Computed values

| compound | symmetry | system | theory | remark | ionisation energy [eV] |
|---|---|---|---|---|---|
| Sn2SSe3 | Pm | sheet, 2 layers | PBEsol+D3(BJ) | doubtful | 6.09 |
| NaBiSSe | R3m | (11-20) surface, 4.1 Å film | HSE06@PBE | - | 5.37 |
| HfReS$_{2}$Te$_{2}$(110) | Imm2 | 5.3 Å thick layer | PBE | - | 5.08 |
| cubic AlP(110) | - | 11.6 Å thick layer | LDA | - | 5.78 |
| In$_{3}$Ga$_{3}$SeS$_{2}$Te$_{3}$ | - | sheet | PBE | doubtful | 4.64 |
| Pb2SSe | P2/m | (110) surface, 11.0 Å film | PBE0@PBE | - | 5.51 |
| YLuO$_{3}$(11-20) | P3m1 | 5.5 Å thick layer | PBE | - | 3.91 |
| Zn$_{2}$SeTe(11-20) | P3m1 | 6.3 Å thick layer | HSE06@PBE | - | 6.19 |